First-principles data

In5AlP4Sb2 (space group #8) (-0.5% [010] uniaxial strain) was studied in DFT-r2SCAN, where its E_strain equals 0.191 meV per atom and its applied uniaxial stress (σ > 0 for tension) equals -0.433 GPa.
TiPdNiAl (space group #187) (biaxially strained by -1% in the (10-10) plane) was studied in EAM (force field), where its E_strain equals 0.971 meV per atom and its avg. in-plane stress (+ = tension) equals -0.986 GPa.
ordered In0.8Al0.1Ga0.1As (space group #8) (+1% [010] uniaxial strain) was studied in DFT-r2SCAN, where its E_strain equals 0.710 meV per atom and its applied uniaxial stress (σ > 0 for tension) equals 0.846 GPa.
Within DFT-r2SCAN, LaAg2O4 (space group #88) (biaxially strained by +1.5% in the (001) plane) is found to have an E_strain of 3.071 meV per atom and an avg. in-plane stress (+ = tension) of 2.592 GPa.
Within DFT-PBEsol, CuGaSi2O6 (space group R3) (-2% biaxial strain in the (0001) plane) is found to have an E_strain of 12.35 meV per atom and an avg. in-plane stress (+ = tension) of -10.46 GPa.
Within MACE-MPA-0 (machine-learned potential), CsPbInCl6 (space group #149) (biaxially strained by +1.5% in the (0001) plane) is found to have an E_strain of 1.522 meV per atom and an avg. in-plane stress (+ = tension) of 0.409 GPa.
Within PET-OMat-S+D3(BJ) (machine-learned potential), C24H18N6 (space group #2) (+2.4% biaxial strain parallel to (010), zero out-of-plane strain) is found to have an E_strain of 1.175 meV per atom and an avg. in-plane stress (+ = tension) of 0.466 GPa.
UCo5Si3 (space group #123) (biaxially strained by +2.25% in the (001) plane) was studied in MACE-MPA-0 (machine-learned potential), where its E_strain equals 6.271 meV per atom and its avg. in-plane stress (+ = tension) equals 3.524 GPa.
Within WC, AgAlS2 (space group P3m1) (+0.5% uniaxial strain along [11-20]) is found to have an E_strain of 0.151 meV per atom and an applied uniaxial stress (σ > 0 for tension) of 0.514 GPa.
Within SevenNet-l3i5+D3(BJ) (machine-learned potential), C6N4 (space group #14) (biaxially strained by +0.8% in the (010) plane) is found to have an E_strain of 0.109 meV per atom and an avg. in-plane stress (+ = tension) of 0.141 GPa.
BaGd2Se3 (space group #12) (biaxially strained by -0.8% in the (100) plane) was studied in MACE-MPA-0 (machine-learned potential), where its E_strain equals 1.070 meV per atom and its avg. in-plane stress (+ = tension) equals -0.756 GPa.
Within GAM, stannite Cu2CdGeTe4 (+1% [001] uniaxial strain) is found to have an E_strain of 0.254 meV per atom and an applied uniaxial stress (σ > 0 for tension) of 0.311 GPa.
Within Hartree-Fock, ordered Cd0.125Hg0.375Zn0.5Se (space group #156) (biaxially strained by +1.6% in the (10-10) plane) is found to have an E_strain of 4.173 meV per atom and an avg. in-plane stress (+ = tension) of 1.478 GPa.
Within DFT-r2SCAN, Co7Al (space group #225) (+1.6% biaxial strain parallel to (001), zero out-of-plane strain) (remark: doubtful) is found to have an E_strain of 6.395 meV per atom.
PtTl2F6 (space group #164) (+1.5% [1-100] uniaxial strain) was studied in PET-OMat-S (machine-learned potential), where its E_strain equals 0.220 meV per atom and its applied uniaxial stress (σ > 0 for tension) equals 0.279 GPa.
La3FeAl2O9 (space group Cmmm) (+0.8% uniaxial strain along [010]) was studied in PET-OMat-S (machine-learned potential), where its E_strain equals 0.613 meV per atom and its applied uniaxial stress (σ > 0 for tension) equals 2.176 GPa.
ordered In0.5Ga0.5Sb (space group #123) (+3% [110] uniaxial strain) was studied in PET-OMat-S (machine-learned potential), where its E_strain equals 6.786 meV per atom and its applied uniaxial stress (σ > 0 for tension) equals 2.557 GPa.
Within modified Tersoff (force field), Si-III (+1.2% [001] uniaxial strain) is found to have an E_strain of -0.770 meV per atom and an applied uniaxial stress (σ > 0 for tension) of -0.477 GPa.
A sheet of NbSe2Cl2 (+2% uniaxial strain in its plane, at right angles to a shortest lattice vector, other dimensions held) was studied in PET-MAD-S 1.6 (machine-learned potential), where its E_strain equals 2.842 meV per atom and its 2D uniaxial stress σ (positive in tension) equals 1.226 N/m.
Within DFT-PBEsol, fcc Ag (biaxially strained by -1.5% in the (111) plane) (remark: doubtful: the k-mesh, or the interpolation on it, may be too coarse) is found to have an E_strain of 5.009 meV per atom and an avg. in-plane stress (+ = tension) of -3.575 GPa.
Within DFT-HSE06, CrMoRu6 (space group #187) (+3% [11-20] uniaxial strain) is found to have an E_strain of 13.11 meV per atom and an applied uniaxial stress (σ > 0 for tension) of 10.86 GPa.
Pt2Mo-type VNi2 (space group #71) (applied [010]–[100] shear of +1.5%) was studied in MACE-MPA-0 (machine-learned potential), where its E_strain equals 0.989 meV per atom and its shear stress τ equals 1.828 GPa.
Ti2Fe3Al (space group #123) (+1% [001] uniaxial strain) was studied in PET-OMat-S (machine-learned potential), where its E_strain equals 1.149 meV per atom and its applied uniaxial stress (σ > 0 for tension) equals 2.842 GPa.
Sr2Ca2AsBiO (space group I4mm) (-3% biaxial strain in the (110) plane) was studied in PET-OMat-S+D3(BJ) (machine-learned potential), where its E_strain equals 18.38 meV per atom and its avg. in-plane stress (+ = tension) equals -3.997 GPa.
Within PET-OMat-S (machine-learned potential), W4IrPt3 (space group #42) (-0.8% [010] uniaxial strain) is found to have an E_strain of 1.508 meV per atom and an applied uniaxial stress (σ > 0 for tension) of -3.964 GPa.
Within DFT-r2SCAN, V7Rh (space group #139) (biaxially strained by -3% in the (001) plane) (remark: doubtful) is found to have an E_strain of 28.25 meV per atom.
Within DFT-PBEsol, ordered Sc0.6In0.4N (space group #71) (+3% biaxial strain parallel to (100), zero out-of-plane strain) is found to have an E_strain of 29.45 meV per atom and an avg. in-plane stress (+ = tension) of 12.53 GPa.
orpiment (As2S3) (space group P21/c) (-1% biaxial strain in the (010) plane) was studied in PET-OMat-S+D3(BJ) (machine-learned potential), where its E_strain equals 1.322 meV per atom and its avg. in-plane stress (+ = tension) equals -0.963 GPa.
Within DFT-PBEsol, ordered Cd0.25Hg0.25Zn0.5Te (space group #6) (+2.4% biaxial strain parallel to (001), zero out-of-plane strain) (remark: doubtful: two programs disagree under PBEsol) is found to have an E_strain of 10.62 meV per atom.
Within PET-MAD-S 1.6+D3(BJ) (machine-learned potential), ordered In0.125Ga0.875Se0.625S0.375 (space group #156) (biaxially strained by -1.5% in the (0001) plane) is found to have an E_strain of 4.341 meV per atom and an avg. in-plane stress (+ = tension) of -2.011 GPa.
PbSn2S3 (space group P-3m1) (-2.25% uniaxial strain along [1-100]) was studied in DFT-PBEsol, where its E_strain equals 2.509 meV per atom and its applied uniaxial stress (σ > 0 for tension) equals -1.377 GPa.
A two-dimensional crystal of SnS2 (both in-plane lattice constants changed by +2%) was studied in DFT (LDA), where its E_strain equals 8.949 meV per atom and its average in-plane stress (tensile positive) equals 1.808 N/m.